Simulation summary

unsupported (001) nanosheet comprising 4 cationic layers of m-HfO2 (P21/c), with 2 H2O taken up on each face per 26 Å² cell by r2SCAN on r2SCAN+rVV10 geometries (remark: the same calculation in r2SCAN+rVV10 missed its lab check) -> specific surface energy (mean of both faces, relative to the crystal and free H2O at 0 K) -0.08 J/m², integral adsorption energy per H2O, starting from the uncovered film (negative for exothermic uptake) -1.501 eV
gaseous Co(C6H12N3S2)3 (C6H12N3S2 has SMILES CN(C)C(=S)N=C([S-])N(C)C), from the crystal with space group Pca21, 4 formula units per primitive cell by r2SCAN on an unrelaxed geometry taken from a crystal -> energy of the S = 1 state relative to the S = 0 state 123 kJ/mol, energy of the S = 2 state relative to the S = 0 state 211 kJ/mol
tetragonal P42/nmc ZrO2 co-doped with Sc on 6.25% of cation sites and F on 3.12% of anion sites, stress-free, one quasi-random Zr30Sc2O62F2 cell by r2SCAN+rVV10 -> ECN(F) 2.7, mean F bond length 2.210 angstrom
gas-phase reaction AlH3(OMe2) → AlH3 + Me2O by a collision-limit estimate on r2SCAN-D4//PBE0-D3(BJ) (remark: not checked against measurements) -> common logarithm of an upper bound on the high-pressure-limit rate constant in s⁻¹ at 200 °C 5.8, common logarithm of an upper bound on the high-pressure-limit rate constant in s⁻¹ at 300 °C 7.7, common logarithm of an upper bound on the high-pressure-limit rate constant in s⁻¹ at 400 °C 9.0